Calculated properties

| Compound | Space group | System | Functional | Remark | Result |
|---|---|---|---|---|---|
| Ni atom inserted into amorphous MgSiO3 | - | charge q = +1, E_F − E_VBM = E_g/2, mean of the per-cell minimum-energy sites | HSE06 on r²SCAN geometries | not checked against measurements; a learned potential made the glass; the glass settled further in some cells | solution energy relative to an isolated Ni atom -3.10 eV |
| SiH3(NiPr2) adsorbed on amorphous HfO2 with 6.7 F per nm² | - | non-dissociative adsorption, θ = 0.84 nm⁻² | rev-vdW-DF2//r²SCAN+rVV10 | not checked against measurements; one small patch, and a learned potential made the glass; the surface is metastable, as it has a lower form | E_ads (negative for stable adsorption) -0.91 eV |
| rutile titanium(IV) oxide | P4_2/mnm | substitutional Pd impurity at the Ti site (Pd_Ti), charge -2, spin 1, about D2h symmetry, nucleus: Ti with 6 O at 1.86 to 2.00 Å, 3.57 Å from the atom with the most spin, mean of 4 alike | PBEsol on HSE06 geometries | hardly checked against measurements for such a metal; the orbital term is left out, and may be large | A_dip(⁴⁷Ti) (A∥ = A_iso + 2A_dip) 0.47 MHz |
| gas-phase ligand exchange Ir(Me-amd)(CO)2 + SiH2Cl2 → IrCl(CO)2 + SiH2ClN(C(CH3)(NCH3))(CH3) | - | Me-amd: N,N'-dimethylacetamidinate | transition-state theory with Eckart tunneling on PW6B95-D3(BJ)//ωB97X-D3(BJ) | not checked against measurements | log10 of the bimolecular rate constant in cm³/(molecule·s) at 100 °C (high-pressure limit) -23.1; log10 of the bimolecular rate constant in cm³/(molecule·s) at 200 °C (high-pressure limit) -21.7; log10 of the bimolecular rate constant in cm³/(molecule·s) at 300 °C (high-pressure limit) -20.8; log10 of the bimolecular rate constant in cm³/(molecule·s) at 400 °C (high-pressure limit) -20.1 |
| aluminium | Fm-3m | O atom adsorption on the (111) surface, unreconstructed vicinal (332), close-packed B-type steps (triangular microfacet), terrace width 13.1 Å, one O per 8.5 Å of step length, O in an fcc site at the step, bound to 2 terrace and 1 step-foot Al | DFT (PBEsol) | - | height h above the ideal (unrelaxed) step edge -1.51 Å; Δx from the unrelaxed step edge (+x towards the lower terrace) 2.61 Å; d_min(O-Al) 1.83 Å |
| B4 zinc monoxide | - | interstitial Fe (Fe_i), q = +3, 5 unpaired spins | DFT (PBEsol) | - | on-site IFC of Fe (softest axis) 11.7 eV/Å²; on-site IFC of Fe (intermediate axis) 15.4 eV/Å²; maximum principal value of the onsite force-constant tensor Φ_ii of the iron atom 26.2 eV/Å² |
| reaction RhO(MeCp)* → RhO* + (MeCp)* on Rh(100) | - | - | optB88-vdW//rev-vdW-DF2 | the same calculation in rev-vdW-DF2 missed its lab check; a bond is so stretched that an adsorbate may be little more than its pieces | activation energy from the adsorbed reactant 0.59 eV |
| single Ga atom adsorbed on Pd(111) | - | - | RPBE | the same calculation in r2SCAN+rVV10 missed its lab check on metal adatoms; the slab's magnetism may be an artefact | E_ads (vs. isolated atom, negative = bound) -3.539 eV |